When an unsaturated bond on a C atom bonded to three Si atoms, close to the interface of Al2O3 on 4H-SiC(0001) (0.9 Å into the 4H-SiC from interface 2, the C face, (000-1), of 4H-SiC against Al2O3, total charge 0, reaction: C• + H2 → C-H + H) is calculated with r²SCAN+rVV10 (remark: one path at one site in one model; the same calculation in HSE06 missed its lab check), the reaction energy ΔEr with non-interacting reactants and non-interacting products is 0.40 eV.